InCdAu (R-3m) was studied in r2SCAN meta-GGA, where its magnetic moment equals 0.0 μ_B/atom.

Ba2CuTeO6 (Cmc21) was studied in r²SCAN+U, where its magnetic moment equals 0.0 μ_B/atom.